Compound  Space group  Functional  Remark  Result
cuprite cuprous oxide (111) on a hexagonal tungsten diselenide (0001) substrate  -  r2SCAN+rVV10  -  work of separation 0.463 J/m^2; minimum distance across the interface d_min 2.70 Å; interfacial dipole shift 0.623 eV
tetragonal AlInP₂(100) [zincblende (110)] on a monoclinic lanthanum vanadate (010) substrate, coincidence cell 2  -  r2SCAN+rVV10  -  work of separation 0.971 J/m^2; minimum distance across the interface d_min 1.70 Å; interfacial dipole shift 1.04 eV
Pt₅Sc₄Sr  P4/mmm, tetragonal  r2SCAN+rVV10  -  magnetic moment per atom 0.00 Bohr magnetons per atom
cubic indium arsenide (110)/cubic silver phosphate (110) heterojunction  -  r2SCAN+rVV10 with HSE06 band edges  -  valence band offset (InAs relative to Ag₃PO₄) 0.820 eV; conduction band offset (InAs relative to Ag₃PO₄) -0.658 eV
titanium disilicide (010) [Cmcm] on a tetragonal tantalum dioxide (110) substrate  -  r2SCAN+rVV10  -  work of separation 2.10 J/m^2; minimum distance across the interface d_min 1.74 Å
zinc-blende aluminum antimonide (110) on a monoclinic hexaindium heptasulfide (100) substrate  -  r2SCAN+rVV10  -  work of separation 0.840 J/m^2; minimum distance across the interface d_min 2.25 Å; interfacial dipole shift -0.531 eV
Y3Zr2N4  P-3m1  r²SCAN  -  misfit strain for the best symmetry-preserving match to ZnO(0001) 3.7 %; MCIA on ZnO(0001) (mismatch ≤ 2%) 118 Å²; misfit strain ε on the ZnO(0001) substrate (optimal simple match with symmetry preserved) 3.7 %; lattice mismatch strain with the ZnO(0001) substrate at the best simple match 3.7 %
cubic cesium hexachloroplumbate(IV) (100)/cubic scandium nitride (100) heterojunction  -  r2SCAN+rVV10 with HSE06 band edges  -  valence band offset (Cs₂PbCl₆ relative to ScN) -1.92 eV; conduction band offset (Cs₂PbCl₆ relative to ScN) -0.416 eV
monoclinic Sb₂AsS₂(201̄)/rhombohedral antimony telluride (0001) heterojunction  -  r2SCAN+rVV10 with HSE06 band edges  -  valence band offset (Sb₂AsS₂ relative to Sb₂Te₃) 0.400 eV; conduction band offset (Sb₂AsS₂ relative to Sb₂Te₃) 0.795 eV
palladium(001) on top of bismuth oxide (1̄01) (bismite type)  -  r2SCAN+rVV10  this method failed a lab check: a work of adhesion's change between two substrates  work of separation 1.21 J/m^2; work of adhesion W_ad (at most 2γ_metal) 1.21 J/m^2; angle of contact 115 °
Fm-3m Ac(100) on R-3m NaLuS2(10-14)  -  r2SCAN+rVV10 with HSE06 band edges  this method failed a lab check: a barrier's change between two metals on one substrate  n-type Schottky barrier height 0.423 eV; p-type Schottky barrier height 2.83 eV
trigonal Sb₂Te(0001) on a zinc-blende zinc telluride (111)B substrate  -  r2SCAN+rVV10  this method failed a lab check: work of separation  work of separation 0.255 J/m^2
Pa-3 PtAs2(100) on I41/amd Mg2NF(001)  -  r2SCAN+rVV10  -  work of separation 0.921 J/m^2; minimum distance across the interface d_min 1.97 Å; interfacial dipole shift 2.28 eV
fcc copper(100) on an orthorhombic LaRh(010) substrate  -  r2SCAN+rVV10  -  work of separation 2.16 J/m^2; minimum distance across the interface d_min 2.61 Å; contact potential difference Φ(Cu) − Φ(LaRh) 1.78 eV
C15 YNi₂(100) on a bcc tungsten(110) substrate, coincidence cell 4  -  r2SCAN+rVV10  -  work of separation 4.13 J/m^2; minimum distance across the interface d_min 2.37 Å; contact potential difference Φ(YNi₂) − Φ(W) -0.968 eV
vertical bismuth oxychloride/molybdenum ditelluride heterostructure of monolayers  -  HSE06 with r2SCAN's spin-orbit shift  -  calculated band gap of MoTe₂ 1.37 eV; calculated band gap of BiOCl 3.51 eV